Calculated properties

Task: estimate the LAK on r2SCAN geometries result for an H atom (neighbours Ga at 1.72 Å (which has 3 O), Zn at 1.77 Å (3 O); nearest O at 2.77 and 2.86 Å) at an O vacancy holding one H (charge +1; as H on metal; the missing O was bonded to 1 Ga and 2 Zn; nearest metals Ga at 1.9 Å, Zn at 2.0 Å, Zn at 2.3 Å, In at 3.0 Å and Ga at 3.4 Å) in non-crystalline In–Ga–Zn oxide with [In]:[Ga]:[Zn] = 5:1:3 (remark: such values missed their lab check, which had only other elements; a learned potential made the glass).
Answer: ²H quadrupole coupling constant C_Q 0.061 MHz and ηQ 0.33

Task: estimate the transition-state theory on ωB97M-V//r2SCAN+rVV10 result for the reaction [C2H3O2]* + Ta(NMe2)5 → NMe2* + [C2H3O2]Ta(NMe2)4 (Ta(NMe2)5 = pentakis(dimethylamido)tantalum) at a full inhibitor layer of acetic acid (bound by AcOH + OH* → C2H3O2* + H2O; 3.4 per nm²) on a-SiO₂ (4.1 OH/nm²) (10 Pa gas pressure, 1.45 nm² cell) (remark: not checked against measurements; from a constrained structure, not a true saddle; one patch of a glass that a learned potential made; the slab has a lower form; with estimated vibrations).
Answer: log10 of the net rate per site in s⁻¹ at 150 °C, for this reaction in the absence of competing ones -19.8, log10 of the net rate per site in s⁻¹ at 250 °C, for this reaction in the absence of competing ones -17.0 and log10 of the net rate per site in s⁻¹ at 350 °C, for this reaction in the absence of competing ones -15.0